Relaxed structures from a DFT study of these cases:
- an O vacancy with added H near the interface of amorphous SiO2 on amorphous InGaZnO4 (model 2)
- an O vacancy near the interface of amorphous SiO2 on amorphous InGaZnO4 (model 2)

They can include metastable forms and reference structures, such as a clean host or a free molecule. Learned potentials proposed many of the starting structures, and made any amorphous part.

A periodic cell (Ga20HIn20O149Si35Zn20, charge -1), relaxed in r2SCAN:
245
Lattice="11 0 0 0 11 0 0 0 26.7144" pbc="T T T"
O 6.96 1.424 0.141
In 8.38 5.75 0.093
In 10.992 9.035 0.106
O 3.525 9.085 0.149
Zn 9.01 1.145 0.232
O 7.232 3.925 0.522
Zn 10.703 3.505 0.634
O 6.711 6.902 0.745
O 6.805 9.482 0.922
O 9.736 10.547 1.012
Zn 5.901 0.171 1.053
Ga 2.533 10.546 1.122
Zn 2.67 7.592 1.257
O 9.73 7.817 1.333
O 3.952 6.255 1.687
O 4.213 0.057 1.824
O 9.498 2.395 1.769
Zn 2.317 2.562 1.757
O 1.434 9.192 1.816
O 0.977 4.078 2.043
O 9.047 5.313 2.091
O 1.601 0.859 2.178
In 8.48 9.227 2.302
Zn 10.688 6.533 2.372
Zn 10.531 0.742 2.473
In 7.867 3.421 2.598
In 5.714 6.658 2.597
O 3.535 3.354 2.939
O 1.477 6.844 2.927
In 2.825 5.26 3.197
O 6.561 1.989 3.363
O 7.452 7.632 3.471
Ga 4.526 10.264 3.498
O 6.724 5.062 3.65
Ga 1.576 8.592 3.649
O 8.893 10.838 3.551
O 3.482 8.763 3.708
In 0.042 3.629 3.847
Ga 8.469 5.965 3.847
O 6.331 10.187 3.758
Zn 4.775 2.401 4.027
Zn 1.869 0.831 4.307
O 0.114 1.645 4.254
O 9.103 4.051 4.404
O 4.42 6.273 4.405
O 10.061 6.699 4.409
O 3.818 0.636 4.512
Ga 7.312 0.67 4.466
O 0.861 10.017 4.619
O 1.524 4.657 5.087
Zn 6.85 8.673 5.136
Zn 10.024 0.082 5.173
Ga 5.695 5.157 5.346
Ga 3.665 7.728 5.44
O 1.731 7.781 5.541
O 4.522 3.656 5.595
O 8.593 1.359 5.676
O 4.985 9.018 5.946
O 8.305 9.536 6.08
O 6.146 0.947 6.222
Ga 2.728 3.633 6.159
In 0.183 6.341 6.167
O 6.601 6.746 6.155
O 2.297 1.822 6.279
O 6.994 4.241 6.417
In 4.273 0.061 6.528
In 8.997 3.271 6.451
Ga 1.028 9.475 6.476
O 10.941 10.975 6.929
O 3.905 6.666 6.982
O 9.49 5.33 7.082
Zn 6.115 2.678 7.23
O 2.644 9.885 7.245
Zn 7.844 0.409 7.33
Ga 0.834 1.49 7.421
Ga 7.706 5.822 7.354
O 10.797 8.306 7.442
O 10.848 3.04 7.456
Zn 5.483 7.742 7.504
Ga 8.963 8.825 7.614
O 2.76 4.126 7.923
O 7.985 2.294 8.146
O 0.998 6.081 8.214
Ga 2.909 5.987 8.348
O 8.129 7.4 8.439
O 4.347 0.649 8.582
Zn 0.056 4.434 8.827
O 8.295 10.134 8.767
Zn 3.268 2.488 8.879
O 5.343 3.047 8.948
O 5.365 8.812 9.006
O 1.61 1.39 9.092
O 7.176 5.209 9.072
Ga 0.567 7.802 9.244
In 3.469 9.749 9.177
O 2.5 7.776 9.494
O 4.253 5.897 9.664
Ga 8.517 2.697 9.846
Ga 5.579 4.656 9.77
Ga 8.617 6.156 9.942
O 0.411 9.564 10.009
Zn 9.703 10.504 10.062
O 9.838 1.446 10.161
O 9.382 4.369 10.231
O 10.238 7.068 10.277
In 5.224 1.358 10.435
In 6.879 8.851 10.406
Ga 0.572 1.877 10.512
O 0.863 3.73 10.673
O 3.688 2.745 10.847
Ga 3.603 7.122 11.048
O 7.277 2.18 11.144
O 3.412 10.588 11.068
O 6.033 10.65 11.282
O 7.787 7.031 11.369
O 8.615 9.66 11.53
Ga 2.508 3.887 11.591
O 5.917 4.766 11.654
In 1.486 10.055 11.728
O 5.219 7.913 11.778
O 2.746 5.684 11.866
Zn 10.496 4.596 11.975
O 0.816 1.039 12.103
H 5.058 4.674 12.13
In 9.655 7.905 12.328
O 2.621 8.226 12.288
In 7.557 0.324 12.494
Zn 6.961 3.401 12.73
In 4.285 9.608 12.803
O 10.767 6.229 12.876
In 6.595 6.599 13.126
Zn 1.56 6.741 13.17
O 2.16 3.535 13.331
O 0.22 9.125 13.281
O 6.233 1.839 13.536
O 10.169 3.351 13.631
O 8.021 4.789 13.585
O 2.437 10.47 13.777
O 8.957 0.516 13.91
In 0.858 2.048 13.929
O 8.344 7.741 14.011
In 3.767 4.795 14.103
O 5.672 10.455 14.098
Si 1.146 9.795 14.459
Si 9.094 4.092 14.618
Si 5.654 0.937 14.762
O 2.344 6.341 15.014
O 0.233 0.028 15.062
O 4.185 1.431 15.232
O 4.149 8.197 15.28
Si 9.594 10.96 15.251
Si 5.544 7.332 15.408
O 8.156 3.088 15.497
Si 8.268 8.179 15.56
O 1.528 8.769 15.637
O 1.694 2.358 15.743
O 9.145 9.507 15.743
O 9.858 4.973 15.766
Si 2.695 7.666 15.87
O 6.694 8.318 15.994
O 6.647 1.031 16.059
Si 3.208 2.309 16.169
O 3.915 3.826 16.226
O 9.3 0.947 16.49
Si 7.969 1.85 16.516
O 5.205 6.1 16.461
O 8.831 7.147 16.653
Si 9.466 5.764 17.128
Si 4.74 4.775 17.271
O 2.866 7.587 17.482
O 3.237 1.802 17.697
O 6.005 4.016 17.87
O 8.425 4.939 18.044
O 7.89 2.333 18.055
O 10.682 6.128 18.131
O 0.8 0.782 18.411
O 3.76 5.044 18.512
Si 7.441 3.786 18.57
Si 2.077 1.752 18.801
Si 2.731 7.982 19.041
O 1.498 3.201 19.235
O 3.099 9.528 19.345
O 9.885 9.797 19.254
Si 10.917 0.036 19.552
O 1.253 7.601 19.557
Si 0.006 6.588 19.652
Si 3.926 5.546 20.044
O 3.732 7.139 19.985
O 2.892 1.104 20.05
O 7.386 3.779 20.183
O 10.029 1.144 20.358
O 9.854 7.454 20.429
O 0.319 5.228 20.499
Si 2.62 10.577 20.493
Si 1.41 4.03 20.626
O 5.386 5.332 20.631
Si 9.379 8.994 20.614
O 1.024 10.419 20.58
O 2.837 4.745 20.93
O 7.79 9.029 21
Si 6.516 4.466 21.363
Si 9.48 0.608 21.793
O 1.108 2.945 21.796
O 9.905 9.996 21.845
O 7.857 0.546 21.893
O 3.258 10.379 21.938
O 7.388 5.469 22.249
Si 7.323 10.022 22.232
O 5.791 3.335 22.257
O 5.731 9.901 22.327
O 10.123 1.568 22.916
Si 4.443 10.603 22.993
Si 0.546 2.317 23.17
O 4.848 1.131 23.306
O 9.646 4.983 23.418
O 8.839 7.401 23.387
Si 8.286 5.874 23.525
Si 5.263 2.654 23.602
O 7.91 9.751 23.727
O 1.433 1.25 24.035
O 3.91 3.361 24.2
O 0.53 3.514 24.242
O 0.945 6.043 24.302
Si 8.903 8.659 24.408
O 3.938 9.938 24.367
Si 10.802 4.911 24.519
O 6.425 2.807 24.739
O 3.221 7.383 24.815
O 7.561 5.625 24.918
O 10.343 9.15 24.869
Si 2.064 6.408 25.413
Si 4.014 8.689 25.383
O 5.593 8.332 25.469
Si 1.204 1.29 25.66
Si 3.446 3.541 25.737
O 8.171 8.181 25.804
O 2.764 4.991 25.928
O 10.241 4.914 26.062
O 10.769 1.84 26.176
O 2.354 2.398 26.283
O 1.54 10.836 26.271
Si 6.351 2.887 26.365
O 1.31 7.172 26.617
Si 6.749 8.255 26.564
O 4.751 3.18 26.671

A periodic cell (Ga20HIn20O149Si35Zn20, charge -1), relaxed in r2SCAN:
245
Lattice="11 0 0 0 11 0 0 0 26.7144" pbc="T T T"
O 6.97 1.423 0.129
In 8.372 5.75 0.067
In 0.009 9.045 0.109
Zn 9.019 1.156 0.227
O 3.543 9.086 0.158
O 7.245 3.922 0.497
Zn 10.71 3.52 0.627
O 6.697 6.894 0.73
O 6.825 9.483 0.909
O 9.749 10.559 0.999
Zn 5.918 0.171 1.053
Ga 2.549 10.552 1.127
Zn 2.677 7.597 1.26
O 9.752 7.838 1.341
O 3.956 6.256 1.685
O 4.228 0.065 1.819
O 9.508 2.408 1.762
Zn 2.328 2.57 1.756
O 1.45 9.199 1.819
O 0.986 4.088 2.035
O 9.048 5.327 2.068
O 1.612 0.867 2.175
In 8.497 9.241 2.295
Zn 10.697 6.536 2.362
Zn 10.54 0.751 2.468
In 7.874 3.435 2.58
In 5.715 6.671 2.59
O 3.544 3.362 2.939
O 1.484 6.849 2.926
In 2.831 5.267 3.199
O 6.572 2 3.343
O 7.459 7.643 3.449
Ga 4.54 10.269 3.492
O 8.907 10.857 3.532
O 6.73 5.072 3.629
Ga 1.592 8.596 3.65
O 3.498 8.768 3.704
O 6.347 10.203 3.742
In 0.051 3.63 3.836
Ga 8.473 5.978 3.828
Zn 4.79 2.408 4.023
O 0.121 1.649 4.25
Zn 1.879 0.839 4.302
Ga 7.327 0.687 4.449
O 9.113 4.066 4.384
O 4.423 6.282 4.407
O 10.066 6.707 4.398
O 3.832 0.643 4.499
O 0.869 10.022 4.616
O 1.534 4.662 5.076
Zn 6.868 8.686 5.113
Zn 10.028 0.077 5.174
Ga 5.707 5.168 5.328
Ga 3.684 7.739 5.449
O 1.752 7.786 5.537
O 4.535 3.666 5.588
O 8.606 1.369 5.659
O 5.007 9.035 5.932
O 8.342 9.552 6.028
Ga 2.74 3.634 6.145
In 0.198 6.347 6.147
O 6.623 6.763 6.119
O 6.152 0.989 6.212
O 2.315 1.823 6.253
In 9.01 3.284 6.427
O 7.01 4.26 6.385
In 4.291 0.081 6.514
Ga 1.042 9.489 6.468
O 10.966 10.994 6.934
O 3.939 6.692 7.006
O 9.508 5.337 7.084
Zn 6.108 2.736 7.248
O 2.664 9.889 7.228
Zn 7.835 0.458 7.312
Ga 7.713 5.831 7.331
Ga 0.862 1.514 7.411
O 10.869 3.058 7.424
O 10.806 8.316 7.414
Zn 5.535 7.759 7.486
Ga 8.972 8.846 7.573
O 2.76 4.128 7.904
O 7.988 2.342 8.108
O 1.017 6.092 8.193
Ga 2.938 5.97 8.347
O 8.138 7.424 8.392
O 4.366 0.652 8.567
O 8.294 10.165 8.721
Zn 0.018 4.468 8.788
Zn 3.316 2.543 8.92
O 5.327 3.104 8.965
O 7.155 5.245 9.041
O 5.396 8.848 8.973
O 1.656 1.447 9.081
In 3.486 9.732 9.149
Ga 0.57 7.799 9.205
O 2.502 7.767 9.503
O 4.196 5.821 9.738
Ga 8.491 2.725 9.828
Ga 5.629 4.66 9.93
Ga 8.593 6.163 9.912
O 0.406 9.563 9.966
Zn 9.73 10.567 9.984
O 9.863 1.504 10.092
O 9.39 4.383 10.216
O 10.238 7.065 10.241
In 5.279 1.327 10.371
In 6.915 8.932 10.362
Ga 0.587 1.928 10.478
O 0.906 3.777 10.664
O 7.232 2.038 10.982
O 3.77 2.744 10.95
O 3.383 10.596 11.019
Ga 3.569 7.098 11.058
O 7.78 7.119 11.296
O 5.995 10.613 11.374
O 8.649 9.753 11.465
Ga 2.547 3.907 11.594
O 6.13 4.788 11.7
O 5.172 7.926 11.708
In 1.474 10.053 11.686
O 0.774 1.026 12.044
Zn 10.512 4.58 11.975
O 2.826 5.679 12.042
In 9.645 7.967 12.219
O 2.604 8.241 12.285
In 7.611 0.485 12.395
In 4.307 9.659 12.725
O 10.722 6.245 12.857
In 6.401 6.555 12.896
Zn 5.578 3.509 13.004
Zn 1.503 6.801 13.157
O 0.216 9.096 13.248
O 2.082 3.519 13.311
O 6.148 1.778 13.525
O 10.2 3.286 13.639
O 2.385 10.521 13.738
O 8.903 0.437 13.921
In 0.881 1.945 13.896
H 8.737 5.954 13.945
O 8.348 7.679 13.896
O 8.311 5.071 13.991
In 3.62 4.748 14.152
O 5.562 10.37 14.193
Si 1.137 9.776 14.425
Si 5.593 0.865 14.775
Si 9.248 3.961 14.765
O 2.36 6.31 15
O 0.191 10.964 15.062
O 4.142 1.415 15.25
Si 9.551 10.872 15.244
Si 5.557 7.214 15.333
O 4.19 8.128 15.299
O 8.145 2.984 15.434
Si 8.323 8.043 15.464
O 1.567 8.734 15.573
O 1.642 2.294 15.731
O 9.139 9.398 15.715
Si 2.727 7.64 15.863
O 10.07 4.625 16.018
O 6.768 8.096 15.955
O 6.593 0.999 16.064
Si 3.146 2.26 16.188
O 3.798 3.798 16.26
O 5.193 5.981 16.379
O 9.022 6.946 16.404
O 9.238 0.832 16.5
Si 7.939 1.781 16.499
Si 9.519 5.636 17.168
Si 4.705 4.715 17.261
O 2.841 7.573 17.479
O 3.184 1.758 17.713
O 5.948 3.911 17.851
O 7.909 2.324 18.02
O 8.317 4.964 18.014
O 10.625 6.085 18.246
O 0.757 0.782 18.445
Si 7.399 3.754 18.543
O 3.767 5.06 18.513
Si 2.04 1.743 18.833
Si 2.713 7.976 19.041
O 1.49 3.206 19.259
O 3.074 9.526 19.338
O 9.86 9.782 19.302
Si 10.889 0.025 19.588
O 1.238 7.598 19.565
Si 0.003 6.582 19.735
Si 3.939 5.552 20.046
O 3.717 7.141 19.989
O 2.861 1.095 20.078
O 7.358 3.742 20.156
O 10.009 1.137 20.396
O 9.866 7.455 20.52
Si 2.601 10.56 20.504
O 0.352 5.235 20.584
O 5.41 5.356 20.615
O 1.006 10.399 20.6
Si 1.435 4.026 20.66
Si 9.374 8.992 20.677
O 2.874 4.727 20.938
O 7.785 9.029 21.049
Si 6.522 4.461 21.344
Si 9.472 0.613 21.839
O 1.133 2.928 21.815
O 7.849 0.548 21.946
O 9.901 10.003 21.897
O 3.253 10.347 21.94
O 5.777 3.352 22.248
O 7.43 5.448 22.212
Si 7.314 10.023 22.278
O 5.724 9.9 22.359
O 10.125 1.584 22.947
Si 4.426 10.606 22.999
Si 0.558 2.319 23.191
O 4.817 1.145 23.274
O 9.673 4.988 23.406
O 8.84 7.398 23.381
Si 8.302 5.863 23.504
Si 5.251 2.659 23.589
O 7.902 9.741 23.769
O 1.443 1.247 24.046
O 3.907 3.372 24.197
O 0.554 3.524 24.251
O 0.964 6.053 24.298
Si 8.91 8.643 24.419
O 3.927 9.959 24.384
Si 10.821 4.922 24.516
O 6.418 2.79 24.721
O 3.237 7.392 24.817
O 7.562 5.6 24.886
O 10.349 9.135 24.873
Si 2.079 6.418 25.414
Si 4.025 8.701 25.388
O 5.607 8.355 25.456
Si 1.216 1.293 25.671
Si 3.453 3.548 25.738
O 8.184 8.137 25.81
O 2.773 4.999 25.931
O 10.248 4.929 26.054
O 10.782 1.849 26.176
O 2.366 2.402 26.287
Si 6.358 2.882 26.348
O 1.551 10.838 26.278
O 1.322 7.181 26.615
Si 6.755 8.253 26.559
O 4.762 3.185 26.664

A periodic cell (Ga20HIn20O149Si35Zn20, charge -1), relaxed in r2SCAN:
245
Lattice="11 0 0 0 11 0 0 0 26.7144" pbc="T T T"
O 6.957 1.433 0.141
In 8.38 5.76 0.093
In 10.992 9.039 0.103
O 3.521 9.097 0.141
Zn 9.009 1.15 0.226
O 7.225 3.936 0.519
Zn 10.7 3.509 0.626
O 6.71 6.911 0.742
O 6.801 9.491 0.922
O 9.734 10.551 1.007
Zn 5.899 0.182 1.059
Ga 2.527 10.557 1.114
Zn 2.67 7.602 1.254
O 9.726 7.818 1.327
O 3.948 6.263 1.684
O 4.207 0.064 1.822
O 9.493 2.402 1.763
Zn 2.31 2.566 1.757
O 1.434 9.198 1.812
O 0.969 4.082 2.04
O 9.04 5.317 2.091
O 1.594 0.864 2.175
In 8.477 9.23 2.298
Zn 10.681 6.536 2.372
Zn 10.522 0.745 2.471
In 7.859 3.426 2.592
In 5.709 6.661 2.595
O 3.532 3.361 2.933
O 1.471 6.848 2.923
In 2.818 5.265 3.194
O 6.551 1.993 3.355
O 7.447 7.637 3.465
Ga 4.515 10.272 3.495
O 8.88 10.846 3.542
O 6.716 5.065 3.65
Ga 1.573 8.595 3.646
O 3.477 8.768 3.71
In 0.027 3.625 3.838
Ga 8.459 5.968 3.848
O 6.319 10.196 3.767
Zn 4.768 2.407 4.029
Zn 1.855 0.832 4.31
O 0.097 1.642 4.25
O 9.091 4.054 4.403
O 4.412 6.276 4.404
O 10.055 6.7 4.405
O 3.808 0.642 4.512
Ga 7.301 0.68 4.464
O 0.85 10.015 4.616
O 1.508 4.654 5.082
Zn 6.842 8.675 5.131
Zn 10.003 0.07 5.173
Ga 5.683 5.158 5.349
Ga 3.661 7.729 5.445
O 1.727 7.778 5.54
O 4.504 3.659 5.59
O 8.582 1.362 5.676
O 4.98 9.018 5.951
Ga 2.711 3.622 6.148
O 6.6 6.751 6.145
O 8.311 9.533 6.059
O 6.131 0.975 6.235
In 0.178 6.332 6.159
O 2.266 1.816 6.267
O 6.973 4.242 6.425
In 4.271 0.061 6.525
In 8.977 3.28 6.45
Ga 1.021 9.474 6.471
O 10.926 10.969 6.929
O 3.909 6.661 6.987
O 9.476 5.339 7.081
O 2.637 9.882 7.239
Zn 7.819 0.426 7.324
Zn 6.092 2.705 7.294
Ga 0.807 1.494 7.417
Ga 7.691 5.829 7.357
O 10.791 8.3 7.437
O 10.824 3.045 7.466
Zn 5.487 7.737 7.507
Ga 8.953 8.829 7.602
O 2.751 4.098 7.914
O 7.971 2.306 8.15
O 1.006 6.066 8.202
Ga 2.92 5.949 8.341
O 8.116 7.419 8.446
O 4.333 0.652 8.578
O 8.288 10.152 8.745
Zn 0.032 4.442 8.843
Zn 3.254 2.469 8.879
O 5.339 3.063 9.029
O 5.378 8.83 8.995
O 1.573 1.374 9.09
O 7.146 5.235 9.064
Ga 0.569 7.781 9.215
In 3.472 9.734 9.165
O 2.49 7.778 9.495
O 4.215 5.865 9.686
Ga 8.495 2.712 9.85
Ga 5.594 4.665 9.91
Ga 8.57 6.145 9.951
O 0.382 9.522 10.026
Zn 9.719 10.524 10.002
O 9.815 1.458 10.184
O 9.362 4.37 10.237
O 10.241 7.016 10.241
In 5.203 1.343 10.447
In 6.879 8.876 10.409
Ga 0.562 1.887 10.519
O 0.846 3.733 10.705
O 3.585 2.627 10.852
Ga 3.565 7.096 11.047
O 3.412 10.566 11.06
O 7.274 2.174 11.154
O 6.048 10.655 11.319
O 7.815 7.074 11.408
O 8.648 9.686 11.498
Ga 2.527 3.884 11.585
O 5.961 4.802 11.694
O 5.187 7.9 11.741
In 1.485 10.048 11.716
O 2.717 5.676 11.905
Zn 10.438 4.556 12.008
O 0.753 1.008 12.101
In 9.72 7.888 12.201
O 2.605 8.218 12.304
In 7.651 0.419 12.411
Zn 6.782 3.454 12.758
In 4.272 9.592 12.796
O 10.723 6.208 12.899
In 6.394 6.454 12.987
Zn 1.537 6.708 13.207
O 2.239 3.502 13.336
O 0.216 9.082 13.27
O 6.348 1.77 13.573
O 10.143 3.197 13.622
O 8.068 4.757 13.62
O 2.38 10.516 13.764
In 0.942 2.011 13.919
H 8.388 9.213 13.879
In 3.852 4.796 14.034
O 8.412 8.226 14.064
O 5.581 10.401 14.144
O 8.694 10.864 14.089
Si 1.127 9.773 14.446
Si 9.095 3.981 14.62
Si 5.662 0.882 14.765
O 2.335 6.324 15.017
O 0.163 10.952 15.081
O 4.213 1.474 15.187
O 4.183 8.147 15.209
Si 5.597 7.318 15.37
Si 9.568 10.796 15.424
O 8.1 3.029 15.507
O 1.571 8.765 15.615
Si 8.271 8.197 15.736
O 1.713 2.314 15.752
O 9.963 4.751 15.793
Si 2.73 7.65 15.838
O 6.615 0.952 16.097
O 6.692 8.328 16.063
Si 3.238 2.316 16.157
O 3.935 3.829 16.23
O 9.235 9.399 16.192
O 5.259 6.095 16.429
O 8.725 6.845 16.412
O 9.282 0.953 16.486
Si 7.915 1.805 16.538
Si 9.508 5.614 17.084
Si 4.773 4.785 17.249
O 2.934 7.608 17.45
O 3.273 1.787 17.682
O 6.047 4.049 17.865
O 7.831 2.264 18.084
O 8.529 4.817 18.083
O 10.655 6.209 18.053
O 0.821 0.778 18.395
O 3.794 5.07 18.49
Si 7.45 3.74 18.59
Si 2.103 1.748 18.777
Si 2.758 7.997 19.006
O 1.522 3.198 19.204
O 9.896 9.812 19.247
O 3.121 9.542 19.322
Si 10.939 0.042 19.544
O 1.265 7.616 19.483
Si 0.013 6.614 19.588
O 2.905 1.11 20.041
Si 3.938 5.563 20.026
O 3.736 7.154 19.975
O 7.378 3.758 20.2
O 10.056 1.155 20.346
O 0.325 5.237 20.407
O 9.876 7.469 20.401
Si 2.64 10.58 20.478
Si 1.417 4.042 20.585
O 5.393 5.346 20.627
Si 9.397 9.007 20.607
O 1.044 10.415 20.566
O 2.839 4.761 20.898
O 7.809 9.036 20.995
Si 6.51 4.471 21.368
Si 9.496 0.621 21.779
O 1.1 2.978 21.773
O 9.924 10.009 21.836
O 7.873 0.555 21.873
O 3.276 10.379 21.923
O 7.389 5.472 22.248
Si 7.338 10.034 22.223
O 5.773 3.35 22.261
O 5.747 9.912 22.319
O 10.132 1.588 22.901
Si 4.454 10.607 22.984
Si 0.553 2.34 23.152
O 4.85 1.137 23.3
O 9.649 4.998 23.411
O 8.832 7.414 23.38
Si 8.286 5.884 23.523
Si 5.255 2.66 23.604
O 7.926 9.771 23.719
O 1.436 1.27 24.02
O 3.901 3.363 24.2
O 0.536 3.531 24.23
O 0.945 6.058 24.298
Si 8.905 8.669 24.405
O 3.942 9.941 24.355
Si 10.803 4.924 24.515
O 6.418 2.815 24.738
O 3.222 7.391 24.811
O 7.565 5.635 24.916
O 10.348 9.149 24.865
Si 2.064 6.419 25.41
Si 4.014 8.698 25.378
O 5.592 8.342 25.466
Si 1.2 1.302 25.647
Si 3.44 3.549 25.738
O 8.168 8.197 25.799
O 2.762 5.001 25.925
O 10.241 4.921 26.056
O 10.762 1.848 26.16
O 2.345 2.409 26.28
O 1.538 10.849 26.261
Si 6.346 2.895 26.364
O 1.311 7.181 26.614
Si 6.747 8.266 26.562
O 4.745 3.186 26.671

A periodic cell (Ga20In20O149Si35Zn20, charge -1, net moment 1 μB), relaxed in HSE06:
244
Lattice="11 0 0 0 11 0 0 0 26.7144" pbc="T T T"
O 6.924 1.386 0.119
In 8.321 5.667 0.058
In 10.995 9.044 0.119
O 3.53 9.102 0.122
Zn 8.997 1.14 0.21
O 7.207 3.878 0.52
Zn 10.681 3.509 0.639
O 6.714 6.866 0.74
O 6.816 9.437 0.929
Zn 5.869 0.097 0.985
O 9.738 10.559 1.004
Ga 2.53 10.568 1.122
Zn 2.687 7.609 1.246
O 9.778 7.873 1.393
O 9.457 2.39 1.737
O 3.973 6.29 1.723
O 4.215 0.037 1.828
Zn 2.296 2.599 1.768
O 1.464 9.201 1.816
O 0.934 4.087 2.058
O 9.02 5.323 2.062
O 1.612 0.88 2.176
In 8.499 9.243 2.306
Zn 10.702 6.525 2.365
Zn 10.523 0.77 2.46
In 7.872 3.42 2.611
In 5.736 6.665 2.611
O 1.494 6.855 2.934
O 3.509 3.387 2.962
In 2.85 5.299 3.227
O 6.566 2.027 3.406
O 7.458 7.642 3.467
Ga 4.526 10.286 3.514
O 8.884 10.848 3.548
O 6.734 5.076 3.658
Ga 1.602 8.601 3.653
O 3.495 8.783 3.747
Ga 8.476 5.971 3.824
O 6.324 10.208 3.793
In 0.061 3.646 3.882
Zn 4.764 2.425 4.042
O 0.107 1.659 4.232
Zn 1.865 0.839 4.319
O 9.112 4.047 4.388
O 4.428 6.292 4.43
O 10.072 6.666 4.406
O 3.825 0.647 4.539
Ga 7.312 0.687 4.475
O 0.877 10.017 4.622
O 1.522 4.678 5.098
Zn 6.861 8.685 5.141
Zn 10.025 0.09 5.169
Ga 5.707 5.164 5.354
Ga 3.676 7.74 5.474
O 4.516 3.69 5.595
O 1.741 7.79 5.554
O 8.592 1.364 5.682
O 5.002 9.023 5.979
O 8.32 9.545 6.081
Ga 2.73 3.653 6.161
In 0.185 6.364 6.171
O 6.603 6.737 6.158
O 6.147 0.98 6.266
O 2.269 1.857 6.258
In 8.983 3.274 6.439
O 7 4.237 6.429
In 4.305 0.057 6.545
Ga 1.051 9.491 6.48
O 10.965 10.99 6.915
O 3.905 6.698 7.032
O 9.494 5.328 7.077
Zn 7.843 0.421 7.335
Zn 6.127 2.712 7.322
O 2.664 9.895 7.261
Ga 0.827 1.516 7.415
O 10.824 3.049 7.443
Ga 7.703 5.814 7.358
O 10.816 8.326 7.447
Zn 5.509 7.742 7.521
Ga 8.98 8.842 7.612
O 2.77 4.134 7.919
O 7.999 2.307 8.164
O 0.997 6.088 8.211
Ga 2.91 5.982 8.375
O 8.153 7.402 8.392
O 4.357 0.659 8.594
Zn 10.983 4.476 8.782
O 8.31 10.143 8.765
Zn 3.272 2.505 8.887
O 5.366 3.104 9.047
O 5.374 8.804 9.034
O 1.592 1.436 9.083
O 7.131 5.269 9.084
In 3.488 9.735 9.184
Ga 0.563 7.815 9.252
O 2.484 7.766 9.536
O 4.164 5.837 9.766
Ga 8.532 2.7 9.862
Ga 8.596 6.189 9.912
Ga 5.604 4.695 9.966
O 0.387 9.568 10.033
Zn 9.694 10.539 10.074
O 9.871 1.48 10.186
O 9.393 4.387 10.197
O 10.221 7.082 10.265
In 5.254 1.394 10.42
In 6.858 8.894 10.441
Ga 0.606 1.922 10.531
O 0.914 3.763 10.771
O 3.628 2.639 10.852
Ga 3.594 7.096 11.11
O 3.375 10.538 11.065
O 7.295 2.161 11.152
O 7.761 7.084 11.316
O 6.006 10.681 11.297
O 8.59 9.698 11.542
Ga 2.595 3.876 11.629
In 1.463 10.057 11.731
O 5.89 4.809 11.782
O 5.192 7.93 11.813
Zn 10.476 4.606 11.97
O 0.834 1.054 12.114
O 2.85 5.654 12.104
In 9.592 7.915 12.307
O 2.594 8.221 12.3
In 7.531 0.361 12.504
Zn 6.855 3.435 12.71
O 10.727 6.257 12.843
In 4.261 9.631 12.792
In 6.517 6.48 13.007
Zn 1.466 6.853 13.18
O 0.213 9.093 13.285
O 2.409 3.422 13.386
O 6.21 1.846 13.558
O 10.261 3.35 13.637
O 8.046 4.701 13.636
O 2.399 10.473 13.775
In 0.925 2.047 13.923
O 8.255 7.635 13.94
O 8.887 0.471 13.957
In 3.64 4.945 14.131
O 5.619 10.462 14.1
Si 1.114 9.798 14.461
Si 9.139 4.02 14.631
Si 5.622 0.936 14.766
O 2.261 6.366 15.033
O 0.184 0.01 15.059
O 4.153 1.421 15.236
O 4.117 8.153 15.265
Si 9.551 10.87 15.257
Si 5.495 7.26 15.366
O 8.28 2.964 15.522
Si 8.224 8.077 15.485
O 1.516 8.791 15.649
O 9.164 9.366 15.64
O 1.676 2.363 15.757
O 9.893 4.915 15.781
Si 2.667 7.684 15.884
O 6.653 8.263 15.897
O 6.596 1.032 16.071
Si 3.197 2.325 16.157
O 3.927 3.84 16.174
Si 7.963 1.76 16.538
O 5.192 6.093 16.489
O 9.209 0.746 16.562
O 8.737 7.04 16.596
Si 9.456 5.716 17.117
Si 4.752 4.748 17.265
O 2.846 7.583 17.484
O 3.238 1.854 17.694
O 6.029 3.987 17.824
O 7.877 2.273 18.067
O 8.463 4.863 18.057
O 10.648 6.169 18.113
O 0.814 0.782 18.408
O 3.78 4.994 18.512
Si 7.444 3.735 18.559
Si 2.083 1.757 18.797
Si 2.727 7.97 19.044
O 1.49 3.191 19.245
O 9.904 9.797 19.248
O 3.101 9.512 19.343
Si 10.929 0.037 19.547
Si 10.993 6.59 19.637
O 1.255 7.582 19.559
O 2.913 1.093 20.026
Si 3.924 5.527 20.036
O 3.74 7.118 19.957
O 7.355 3.747 20.168
O 10.037 1.141 20.348
O 9.858 7.462 20.426
O 0.298 5.222 20.468
Si 2.632 10.573 20.48
Si 1.395 4.035 20.622
O 5.373 5.318 20.642
Si 9.39 9.001 20.604
O 1.038 10.428 20.574
O 2.817 4.756 20.918
O 7.805 9.036 20.989
Si 6.512 4.449 21.353
Si 9.491 0.608 21.782
O 1.1 2.963 21.8
O 9.916 10 21.832
O 7.872 0.542 21.893
O 3.28 10.373 21.918
O 7.404 5.453 22.215
Si 7.345 10.019 22.228
O 5.795 3.328 22.26
O 5.754 9.903 22.316
O 10.126 1.572 22.903
Si 4.461 10.595 22.974
Si 0.539 2.327 23.169
O 4.846 1.124 23.291
O 9.645 4.988 23.412
O 8.826 7.391 23.382
Si 8.279 5.864 23.503
Si 5.258 2.643 23.595
O 7.929 9.741 23.722
O 1.424 1.264 24.034
O 3.908 3.351 24.188
O 0.514 3.519 24.241
O 0.941 6.04 24.309
O 3.967 9.921 24.343
Si 8.905 8.639 24.412
Si 10.792 4.916 24.52
O 6.411 2.786 24.736
O 3.222 7.385 24.798
O 7.535 5.602 24.88
O 10.34 9.119 24.887
Si 2.07 6.413 25.404
Si 4.023 8.683 25.369
O 5.596 8.313 25.48
Si 1.198 1.309 25.658
Si 3.441 3.543 25.721
O 8.172 8.15 25.801
O 2.785 5.002 25.909
O 10.214 4.916 26.053
O 10.764 1.849 26.169
O 2.338 2.422 26.274
O 1.544 10.861 26.272
Si 6.325 2.849 26.358
O 1.329 7.175 26.612
Si 6.758 8.219 26.565
O 4.734 3.164 26.658
